DFT results

| compound | case | theory | Wiberg bond order from Bi to the ligand's sulfuryl O | Bi–Ow Wiberg bond index (min) | largest Bi–water Wiberg bond order |
|---|---|---|---|---|---|
| aqueous [Bi(SO4)(H2O)6]⁺ | capped trigonal prismatic, singlet, ligand bound by 1 sulfuryl O; ligand, in any protonation state: sulfate | ωB97M-V/SMD//B3LYP-D4 with no outer waters | 0.40 | 0.18 | 0.30 |